HSE06 ΔSCF on r2SCAN+rVV10 geometries gives a surface In atom (bonded to 3 P, and to N of the adsorbate; 0.3 Å below the adsorbate-free surface's top heavy atom) beside intact adsorbed SiMe2(NMe2)2 on bare InP(110) (coverage 0.68 per nm²) (remark: its lab check passed, but had no case like this; its calibration, in a metal, may not carry over) an In 3d5/2 core ionization energy (relative to the vacuum level of the surface with no adsorbate, calibrated using one experimental peak) of 449.24 eV.
DFT-PBEsol gives Hf diffusion along the (11-21)[1-100] symmetric tilt grain boundary in hcp Ru (remark: the same calculation in r2SCAN missed its lab check) an energy barrier for migration along [1-100] of the pair formed by Hf on a Ru site and a Ru vacancy of 1.94 eV and an energy barrier for migration along [11-2-6] of the pair formed by Hf on a Ru site and a Ru vacancy of 1.98 eV.
DFT-r2SCAN gives O_i near the a-ZrO2/a-Al2O3 interface (0.9 Å into the amorphous Al2O3 from interface 1, bonded to 2 Al + 1 Zr at charge +2, bonded to 3 Al at charge -2, Fermi level at the VBM of amorphous ZrO2, against O2 molecules) (remark: one site in one model; the defect moves or rebonds away from this site; not converged with the cell's size; not checked against measurements) a formation energy for a defect charge of +1 of -0.16 eV.
HSE06 ΔSCF on r2SCAN+rVV10 geometries gives an N atom (in a molecule with no bond to the surface; bonded to H and 2 Si; donating an H bond to O) of intact adsorbed SiMe3(NHSiMe3) on hydroxyl-covered (0001) face of alpha-Al2O3 bearing 15.3 bridged OH groups per square nanometre (coverage 0.73 per nm²) (remark: its lab check passed, but had no case like this) a N 1s core ionization energy (relative to the vacuum level of the surface with no adsorbate, calibrated using one experimental peak) of 401.99 eV.
HSE06-D3(BJ)//r2SCAN+rVV10 gives the etch step (*O)SiF3 + HF(g) + H2O(g) → *OH + H2O(g) + SiF4(g) (HF breaking the last Si-O back bond, with H2O as the proton's relay) on (101) surface of α-cristobalite SiO2 with a single-silanol density of 4.9 nm⁻² (1.63 nm² cell) (remark: not checked against measurements) a ΔE_ads of the co-adsorbed reactant pair (negative if favorable) of -1.30 eV, a reaction energy from separated reactants to separated products of 0.09 eV, a reaction energy ΔEr (free reactants to adsorbed products, desorption excluded) of -1.01 eV and a ΔE for desorbing both volatile reaction products of 1.11 eV.
RPBE//rev-vdW-DF2 predicts that AlH(CH3)2* dissociating to AlH(CH3)* + CH3* on Al/Ni-terminated NiAl(110) carrying 1.2 preadsorbed iPr-dad per square nanometre (1.64 nm² cell, iPr-dad: 1,4-diisopropyl-1,4-diazabutadiene) (remark: this method puts whole depositions too far uphill) has a reaction energy with each species adsorbed separately of 0.54 eV.
harmonic transition-state theory on optB88-vdW//rev-vdW-DF2 predicts that the reaction Si2H6* → SiH3SiH2* + H* on Ni-terminated δ-Ni2Si(100) (axes b < a < c) precovered with 5.7 CO per nm² (1.05 nm² cell) (remark: the same calculation in rev-vdW-DF2 missed its lab check on clean surfaces' barriers) has a log10 γ (reaction probability per gas-phase collision with the surface, no blocking by the layer, 300 °C) of 0.0.
DD-RSH-CAM gives Cr_{i} in silicon carbodiimide nitride (space group Aea2, #41) (remark: a lower state may be missing; a charge may not be stable; a further charge may be stable; the carriers may be the host's own; this method missed its lab check) a highest thermodynamically stable charge state of 3 e.